First-principles data

Within r2SCAN with HSE06 band edges, a La_Ba center in barium neodymium gallium oxide (BaNdGaO4) in P2_12_12_1, #19 (in the growth regime where the defect forms most readily) (remark: further charges may be stable) is found to have a formation energy E_f of the defect with charge +1 for a Fermi level at the top of the valence band of -2.80 eV and a formation energy E_f of the defect with charge -1 for a Fermi level at the top of the valence band of 6.10 eV. the Sr-Pt-Au compound Sr3Pt7Au2 in R-3m, #166 was studied in DFT-r2SCAN, where its EFG Vzz (Au) equals -27.4 ×10²¹ V/m², its electric field gradient asymmetry η at the gold nucleus equals 0.00, its Au quadrupolar coupling constant CQ (absolute value) equals 362 MHz and its highest Au NQR frequency equals 181 MHz. the Ca-Rh-Pd compound Ca6RhPd in C2/m, #12 was studied in r2SCAN+rVV10, where its EFG Vzz (Rh) equals -0.91 ×10²¹ V/m², its electric field gradient asymmetry η at the rhodium nucleus equals 0.57, its EFG Vzz (Pd) equals -2.18 ×10²¹ V/m², its electric field gradient asymmetry η at the palladium nucleus equals 0.08, its Pd quadrupolar coupling constant CQ (absolute value) equals 34.8 MHz and its highest Pd NQR frequency equals 10.4 MHz. A V_Ta center in double perovskite TaInSr2O6 was studied in DFT-HSE06, where its charge-state transition level (2+/3+) referenced to the VBM equals 1.13 eV and its charge-state transition level (2+/3+) under the CBM equals 4.71 eV.